Simulation summary

orthorhombic ScTi5In2 (space group No. 38) was studied in r2SCAN, where its mean Bader atomic volume of scandium equals 12.6 Å³, its mean Bader atomic volume of titanium equals 16.5 Å³ and its mean Bader atomic volume of indium equals 30.3 Å³.
orthorhombic BaLa3Mn4O12 (space group No. 25) was studied in r²SCAN+U, where its formation energy per atom equals -2.90 eV/atom.
Within r²SCAN+SOC, monoclinic Ba3Be2O5 (space group No. 14) is found to have a spin-orbit-induced spin splitting in the valence band of 0.00 meV, a valence-band linear Rashba/Dresselhaus spin-splitting coefficient of 0.00 eV Å, a spin splitting of the conduction band of 0.00 meV and a CB spin-splitting coefficient α of 0.00 eV Å.
orthorhombic Cd2Nb2O7 (space group No. 46) was studied in r2SCAN, where its r2SCAN gap without SOC equals 2.58 eV.